Within SevenNet-l3i5 (machine-learned potential), tetragonal CeTeCl [P4/nmm] is found to have a lowest optical phonon at the zone centre (negative if imaginary) of 46.42 cm⁻¹.

Within GGA-PBEsol, WMo2AlN4 [P3m1] is found to have a lowest optical phonon at the zone centre (negative if imaginary) of 45.55 cm⁻¹.

rhombohedral KTlI₂ [R3m] (under uniaxial strain of +3% in the [11-20] direction) was studied in WC, where its lowest optical phonon at the zone centre (negative if imaginary) equals 46.15 cm⁻¹.

trigonal TiZrSSe₃ [P3m1] was studied in rVV10, where its lowest optical phonon at the zone centre (negative if imaginary) equals 18.77 cm⁻¹.

Within GGA-PBEsol, orthorhombic Si₄GeSn₃ [Amm2] is found to have a lowest optical phonon at the zone centre (negative if imaginary) of 49.30 cm⁻¹.

Within GGA-PBEsol, monoclinic Au₂AgNiIn₂ [C2] is found to have a lowest optical phonon at the zone centre (negative if imaginary) of 29.29 cm⁻¹.

trigonal Fe₂Co₃Ge [P-3m1] (under uniaxial strain of -1% in the [0001] direction) was studied in MACE-MPA-0 (machine-learned potential), where its lowest optical phonon at the zone centre (negative if imaginary) equals 141.9 cm⁻¹.

Within r²SCAN, monoclinic Nb₂Ta₃ [C2/m] is found to have a lowest optical phonon at the zone centre (negative if imaginary) of 71.71 cm⁻¹.

Within PET-OMat-S (machine-learned potential), orthorhombic WTiRuNi [Pmmm] is found to have a lowest optical phonon at the zone centre (negative if imaginary) of 108.5 cm⁻¹.

Within r²SCAN, rhombohedral Sc₂PbSnO₆ [R3] is found to have a lowest optical phonon at the zone centre (negative if imaginary) of 83.07 cm⁻¹, a mean electronic relative permittivity of 4.940, a long-wavelength refractive index (mean over directions) of 2.223 and a birefringence (extraordinary less ordinary index) of -0.057.

Within HSE, tetragonal Ba₄Ge₃O₁₀ [I4/mmm] (under uniaxial strain of +0.75% in the [110] direction) is found to have a lowest optical phonon at the zone centre (negative if imaginary) of 65.57 cm⁻¹.

monoclinic YNbSe₄ [C2/c] was studied in PET-MAD-S 1.6 (machine-learned potential), where its lowest optical phonon at the zone centre (negative if imaginary) equals 61.55 cm⁻¹.

Within HISS, hexagonal Be₅Ti [P6/mmm] is found to have a lowest optical phonon at the zone centre (negative if imaginary) of 300.6 cm⁻¹.

trigonal BaLuPd₂P₂ [P-3m1] was studied in PET-OMat-S (machine-learned potential), where its lowest optical phonon at the zone centre (negative if imaginary) equals 66.66 cm⁻¹.

Within GGA-PBEsol, orthorhombic In₂BiSbS₆ [Pmn2₁] is found to have a lowest optical phonon at the zone centre (negative if imaginary) of 21.28 cm⁻¹.

Within r²SCAN, Ca2PF [Pmmn] is found to have a lowest optical phonon at the zone centre (negative if imaginary) of 97.46 cm⁻¹, a mean lattice thermal conductivity at 300 K of 6.735 W/(m K) and a mean lattice thermal conductivity at 300 K with a single isotope of each element of 6.823 W/(m K).